Calculated properties

## fluorinated monoclinic HfO2(-111), with 18.3 F per nm², surface F atom (bonded to 2 Hf; 1.4 Å below the adsorbate-free surface's top heavy atom) beside intact adsorbed Ta(NMe2)5, coverage 0.76 per nm²
r2SCAN on r2SCAN+rVV10 geometries results
remark: the surface is metastable, as it has a lower form; a bond of the surface opens
ground-state Bader charge of F: -0.73 e
Bader atomic charge q(F) in the core-hole final state, hole charge counted: 0.01 e

## gaseous AlH(OEt), name: ethoxohydridoaluminium
binary-encounter-Bethe (BEB) theory on Hartree-Fock orbitals with an ωB97M-V threshold results
remark: this method missed its lab check
maximum total ionisation cross section by electron impact: 10.3 Å²

## monoclinic ZrO₂ (P2₁/c, monoclinic), Sn dopant on a Zr site, net spin 1 μB at charge +1 and 0 μB at charge 0
HSE results
remark: the host itself traps this carrier about as well
(+1/0) defect level above the top of the valence band: 0.28 eV
donor ionization energy (+1/0): 5.01 eV

## wz-AlN with O impurities on 6.25% of anion lattice sites, compensated by vacancies on 2.08% of cation lattice sites, (0001) film at 0% biaxial strain, Al47N45O3 cell, uniform polarization reversal through the layered hexagonal structure
LDA results
remark: not checked against measurements
activation barrier for ferroelectric switching: 372.4 meV per formula unit
relative energy of the reversed state (initial state = 0, dopants not redistributed): 0.0 meV per formula unit

## RuAl (Pm-3m), cleavage on the (311) plane, cut between atomic planes 0.45 Å apart, with Ru outermost on one side and Al on the other
PBEsol on rescaled r2SCAN geometries results
remark: not checked against measurements; may be of another magnetic state
work of cleavage into two relaxed (1×1) surfaces: 5.88 J m⁻²
unrelaxed work of separation (both surfaces combined): 6.23 J m⁻²
peak cohesive stress in unrelaxed cleavage, approximated by the stress at r2SCAN's peak-stress opening: 35.9 GPa

## metal-ferroelectric-metal stack of (111)-oriented Pca2_1 Hf₀.₅Zr₀.₅O₂ and Rh(111) electrodes at zero bias, 6 cation planes thick, ordered alloy, fcc Rh strained to fit the film, abrupt single-domain model, polarization counted from cubic fluorite, with 1/2 O removed for each outermost cation at its top interface, polarized toward the top interface
TASK on r2SCAN+rVV10 geometries results
remark: not checked against measurements
E⊥ in the film (normal to the film plane, negative if opposing P): -1.0 MV/cm

## conversion of adsorbed CH₂CH(O)CCH and adsorbed oxygen into adsorbed CHCCH(CH)O and adsorbed OH on Ir(100)
RPBE//rev-vdW-DF2 results
remark: not checked against measurements
surface reaction energy ΔE, each adsorbate in its own cell: -0.19 eV

## aqueous-phase [Co(CH₂N₅)₂(OH)(H₂O)]−, tetrahedral, quartet, ligand bound by 2 ring N; ligand, in any protonation state: 5-aminotetrazolate
ωB97M-V/SMD//B3LYP-D4 with no outer waters results
lowest Wiberg bond order from Co to the ligand's ring N: 0.27
highest Wiberg bond order from Co to the ligand's ring N: 0.28
Wiberg index for the cobalt–hydroxide bond: 0.37
Co–O(water) Wiberg bond order: 0.17

## threefold-coordinated Ge atom with one dangling bond and three Ge neighbours, near the interface between GeO₂ and Ge(001), 1.5 Å into the Ge from interface 2, total charge -1, reaction: Ge-H + H in a bond of the channel → bare Ge + H2
HSE results
remark: one path at one site in one model; the bonds that change differ from those named; may include a change elsewhere in the stack; not checked against measurements
energy of the initial state relative to the neutral dangling bond alone, H2 in the gas and an electron at the conduction edge of Ge: -0.10 eV
energy of the transition state relative to the neutral dangling bond alone, H2 in the gas and an electron at the conduction edge of Ge: 1.24 eV

## Rh (Fm-3m), cleavage through a sheet of Sc on Rh sites in the (111) plane, 4.0 Sc per nm² or 1 per 4 primitive cells of the plane, neutral cell, cut between atomic planes 2.19 Å apart
r²SCAN results
remark: not checked against measurements; r2SCAN probably overstates the clean faces' magnetism
change in the work of rigid separation from the pure host value, per scandium atom: -0.11 eV
theoretical cohesive strength for rigid-block separation: 32.2 GPa
relative shift of the maximum traction from the pure-crystal value: -6.6 %

## clean W(110), Si atom (bonded to N and H, and to 3 W of the surface) of intact adsorbed SiH3(NiPr2), coverage 0.88 per nm²
RPBE ΔSCF on r2SCAN+rVV10 geometries results
remark: its lab check passed, but had no case like this; partly dissociated, with a bond stretched by over 18%; at best metastable, as a reacted form is lower
Si 2p3/2 core-level binding energy relative to EF (calibrated against one experimental peak): 100.38 eV

## amorphous indium gallium zinc oxide with an atomic ratio of In:Ga:Zn = 3:1:1, O atom (bonded to 3 In; 2.80 Å from the defect) at an O vacancy with one H 2.7 Å away (charge -1; as H on metal; the missing O was bonded to 4 In; the metals nearest to the vacant site are In at 1.9 Å, In at 2.3 Å, In at 2.6 Å, In at 2.7 Å and In at 2.8 Å)
r²SCAN results
remark: such values missed their lab check; a learned potential made the glass; it may ionize in a larger cell; metals trap two of the electrons, and in HSE06 such forms are almost never as stable as charge +1
¹⁷O quadrupolar coupling constant C_Q: 5.64 MHz
electric field gradient asymmetry parameter: 0.15

## β-ZrF₄(100) decorated with a single ZrF₄ unit, ligand transfer F* + AlCl(CH3)2 → Cl* + AlF(CH3)2, which hands Cl to the added Zr atom (originally bonded to 6 F), 1.54 nm² cell
r2SCAN+rVV10 results
remark: the saddle may be that of another motion
zero-point correction to the activation barrier from the adsorbed state: -0.01 eV
zero-point contribution to the energy of the transition state above the separated reactants: 0.05 eV

## bixbyite In₂O₃ (Ia3̄, cubic), Mg dopant on an In site adjacent to a Zn dopant on an In site, charge -1, spin 1/2, on the In site with 6 O at a mean 2.18 Å and the In site with 6 O at a mean 2.19 Å, about C1 symmetry, nucleus: In with 6 O at 2.13 to 2.25 Å, 4.8 Å from the atom with the most spin
DD-PBE0 on HSE06 geometries results
remark: this charge is never the stable one
net spin within the atom's Voronoi cell: 0.000 electrons

## lone Pt adatom at a square-microfaceted A step on Ni(111)
transition-state theory on RPBE results
remark: the same calculation in r2SCAN+rVV10 missed its lab check on barriers
per-path rate constant for hopping along the foot of the step at 25 °C: 23000 s⁻¹
per-path rate constant for hopping along the foot of the step at 100 °C: 950000 s⁻¹
per-path rate constant for hopping along the foot of the step at 250 °C: 6.6e+07 s⁻¹
per-path rate constant for hopping along the foot of the step at 400 °C: 6.9e+08 s⁻¹

## O1 Zn1, Cu dopant on a Zn site adjacent to a Mg dopant on a Zn site, charge +1, spin 1, about C1 symmetry, nucleus: O with 1 Cu at 1.89 Å and 3 Zn at 2.03 to 2.04 Å, 1.89 Å from the atom with the most spin
HSE results
p-orbital spin population in the atom's PAW sphere: 0.234 electrons

## orthorhombic Hf1 Si2 (Cmcm, orthorhombic), self-supporting film (orientation (010), thickness 2.43 nm), 16 atomic layers, both faces Si-terminated and cut 2.10 Å above the next Hf layer, 300 K, current along [100]
PBEsol on rescaled r2SCAN geometries results
remark: not checked against measurements
ballistic electrical conductance per unit width with a rigid -0.2 eV shift of the Fermi level: 14.4 G₀/nm
ballistic electrical conductance per unit width with a rigid -0.1 eV shift of the Fermi level: 13.9 G₀/nm
ballistic electrical conductance per unit width with a rigid +0.1 eV shift of the Fermi level: 12.1 G₀/nm
ballistic electrical conductance per unit width with a rigid +0.2 eV shift of the Fermi level: 12.8 G₀/nm

## reaction SiHCl3* → SiCl3* + H* on Si-terminated IrSi(011) (axes b < a < c) precovered with 3.8 PF3 per nm², 1.57 nm² cell
harmonic transition-state theory on RPBE//rev-vdW-DF2 results
remark: may be too fast, as any rise to the separated fragments isn't counted; the reactant is unbound in this method, so this means little
log10 k_fwd (s⁻¹) at 200 °C: -3.0
log10 k_fwd (s⁻¹) at 300 °C: -0.6
log10 k_fwd (s⁻¹) at 400 °C: 1.2

## bilayer of WSiGeN4 (N-Si-N-W-N-Ge-N from the bottom) on WSiGeN4 (N-Ge-N-W-N-Si-N from the bottom) sliding from AbBcBbA BcCaCcB to AbBcBbA CaAbAaC stacking, sites lettered from the bottom, anions in capitals
optB86b-vdW results
remark: not checked against measurements
shear domain wall energy γDW from the Frenkel-Kontorova model: 1.601 eV/nm
tensile-type domain boundary energy (Frenkel-Kontorova): 2.687 eV/nm
width of a tensile domain wall in the Frenkel–Kontorova model: 11.34 nm

## Li-Al co-doped wurtzite ZnO with 8.33% Li and 8.33% Al on the cation sites, stress-free, one quasi-random Zn40Li4Al4O48 cell, uniform polarization reversal through the layered hexagonal structure
LDA results
remark: not checked against measurements
activation barrier for ferroelectric switching: 75.2 meV per formula unit
relative energy of the reversed state (initial state = 0, dopants not redistributed): -0.2 meV per formula unit
Ps = ΔP/2 along the c axis: 87.8 μC cm⁻²

## α-cristobalite SiO₂(101) surface with 4.9 single silanol groups per nm², band of the O-H stretch of OH bonded to In (one mode per cell) at the reacting site after the step In-O-H* + HfCl4 → In-O-HfCl3* + HCl (earlier: InMe3 binds at O-H and loses Me as CH4, then H2O replaces the grafted group's Me with OH, releasing CH4 (twice)), 1.6 nm² cell
GGA-PBEsol results
remark: another conformer than in r2SCAN+rVV10; the product may have lower forms
bond length averaged over the stretching bonds: 0.972 Å

## β-Ga2O3 (C2/m), K on Ga's site, on the Ga site with 6 O neighbours at a mean 2.00 Å, net spin 1 μB at charge +1 and 0 μB at charge 0
r²SCAN results
remark: the same atoms are lower as another defect; from an extrapolated curve; such barriers missed their lab check, and real ones can be far lower
electron capture barrier from Marcus theory (initial charge state +1): 0.94 eV

## polar orthorhombic (Pca21) Hf0.5Zr0.5O2 with Zn on 3.12% of the cation sites and compensating vacancies on 1.56% of the O sites, (001) film at +2% biaxial strain, one quasi-random Zr16Hf15ZnO63 cell, uniform polarization reversal with oxygen crossing the cation planes, through Pbcm
r2SCAN+rVV10 results
mean anion displacement relative to the cations: 0.741 Å
path-averaged Z* per anion: -2.06 e

## Si, interstitial B, charge -1, no free-carrier scattering, 1e20 defects/cm³
PBEsol (partly with r2SCAN force constants) + T-matrix and Boltzmann transport results
remark: the same calculation in r2SCAN missed its lab check on dopants that give free carriers; rough, as its electronic state depends on the k-points; sensitive to a small gap between the defect's levels
kL (T = 200 K): 81.3 W/(m K)
kL (T = 400 K): 45.8 W/(m K)
kL (T = 600 K): 32.8 W/(m K)

## amorphous ternary oxide containing indium and gallium in a mole ratio of 2 to 1, O atom (bonded to 4 In; 3.33 Å from the defect) at an O vacancy holding two H (charge +2; as one H on metal and a hydroxyl; the missing O was bonded to 1 In and 2 Ga; nearest metals Ga at 2.0 Å, Ga at 2.1 Å, In at 2.4 Å, In at 3.0 Å and Ga at 3.7 Å)
r²SCAN results
remark: such values missed their lab check; a learned potential made the glass
¹⁷O quadrupolar coupling constant C_Q: -2.35 MHz
electric field gradient asymmetry parameter: 0.76

## barrier-top configuration for S diffusion into stepped Ru(101̄5), 1.0 S atoms/nm², between its most stable site on the surface and that up to 2.15 Å deep
rev-vdW-DF2 results
remark: the saddle leads to a state with a displaced host atom
wavenumber ν̃ of the lower of two localised S modes across the path in a static lattice: 318 cm^-1
frozen-host vibration frequency of the sulfur atom for the harder of its two modes transverse to the path: 400 cm^-1

## zinc-blende Si₀.₅Ge₀.₅, Ni dopant on a Si site, an ordered alloy, charge +1, spin 1/2, about C3v symmetry, nucleus: Ge with 1 Ni at 2.31 Å and 3 Si at 2.41 Å, 2.31 Å from the atom with the most spin
HSE results
remark: sensitive to the k-mesh; rough, as it's sensitive to the k-mesh; the isotropic part lacks core polarization
⁷³Ge isotropic HF parameter a: -72.2 MHz
⁷³Ge dipolar hyperfine constant T (A∥ = a_iso + 2T): -9.29 MHz

## an extra N atom in amorphous Ti35Si22N43, in one cell, at the highest saddle of the easiest endless path, with nearby atoms Si 1.71, Ti 1.92, Ti 2.15 Å away, without zero-point energy
PBEsol on rescaled r2SCAN geometries results
remark: not checked against measurements; a most stable site has a host atom moved to another place, and a lower one may have been missed; exchange with the host's own atoms wasn't searched, and may be easier; for H in metallic glasses such barriers are mostly above the measured ones; a learned potential made the glass
diffusion barrier: 2.95 eV

## hexagonal Mo1 P1 (P6̄m2, hexagonal), diffusion of interstitial F, in the fastest direction, along [001], under 1 bar of F2, as if the solution stayed dilute and no compound formed
r2SCAN + harmonic transition-state theory results
remark: not checked against measurements
common logarithm of the permeability coefficient in atoms per metre per second at 100 °C: -25.4
common logarithm of the permeability coefficient in atoms per metre per second at 400 °C: -5.8
common logarithm of the permeability coefficient in atoms per metre per second at 800 °C: 3.3

## MgO(100) (clean surface), C atom (bonded to 3 H and N; one of 4 alike) of intact adsorbed SiMe2(NMe2)2, coverage 0.71 per nm²
PBEsol ΔSCF on r2SCAN+rVV10 geometries results
remark: its lab check passed, but had no case like this
EB(C 1s) (adsorbate-free surface E_vac = 0, calibrated to one experimental line): 290.59 eV

## cubic Be1 Se1 (F4̄3m, cubic), in tension along [111], other stresses relaxed
r²SCAN results
[11̄0] lateral strain at a longitudinal tensile strain of 1%: -0.2 %
[11̄0] lateral strain at a longitudinal tensile strain of 2.5%: -0.4 %
[11̄0] lateral strain at a longitudinal tensile strain of 5%: -0.7 %
[11̄0] lateral strain at a longitudinal tensile strain of 7.5%: -1.0 %
[11̄0] lateral strain at a longitudinal tensile strain of 10%: -1.2 %
[11̄0] lateral strain at a longitudinal tensile strain of 12.5%: -1.3 %

## intermediate in the aqueous cleavage of the Si-Br bond of Si(SiH3)3-Br (a cluster model of silicon after a halogen's etch) by HF2⁻, 6 further explicit waters, etchant at 1 mol/L, associative path; at this point: adduct
B3LYP-D4/C-PCM results
distance between the central Si and the leaving Br: 2.879 Å
internuclear separation R(Si–F) of the new bond: 1.746 Å
angle between the newly bound group and the leaving group at the reaction center: 180 °